DFT-PBEsol run on hafnium germanate (space group I-4m2) finished: frequency of the lowest Γ-point optical mode (negative values denote imaginary frequencies) = 139.8 cm-1, average high-frequency dielectric constant = 4.279, mean phonon thermal conductivity κ_ph at a temperature of 300 K = 13.17 W/(m K), κ_L (⊥ c, 300 K) = 14.81 W/(m K), directionally averaged lattice thermal conductivity at 300 K without isotope scattering = 13.25 W/(m K), n_∞ (orientational average) = 2.068
PET-OMAD-S (machine-learned potential) run on BaTl2Te4 (space group P4/nbm) finished: frequency of the lowest Γ-point optical mode (negative values denote imaginary frequencies) = 29.93 cm-1
PET-OMAD-S (machine-learned potential) run on Mg2Cd3Se5 (space group R-3m), +3.6% shear strain between [1-100] and [11-20] finished: frequency of the lowest Γ-point optical mode (negative values denote imaginary frequencies) = 40.04 cm-1
DFT-r2SCAN run on K3TaS4 (space group P-43m) finished: frequency of the lowest Γ-point optical mode (negative values denote imaginary frequencies) = 38.56 cm-1
HSE12s run on LaAgNiZn (space group R3m) finished: frequency of the lowest Γ-point optical mode (negative values denote imaginary frequencies) = 88.37 cm-1
MACE-MPA-0 (machine-learned potential) run on Mg5SSe4 (space group Immm) finished: frequency of the lowest Γ-point optical mode (negative values denote imaginary frequencies) = 84.47 cm-1
DFT-r2SCAN run on Mg2HgO3 (space group R-3m) finished: frequency of the lowest Γ-point optical mode (negative values denote imaginary frequencies) = 108.8 cm-1
HSE12s+SOC run on Pt3Rh (space group Pm-3m), at 6 GPa finished: frequency of the lowest Γ-point optical mode (negative values denote imaginary frequencies) = 137.8 cm-1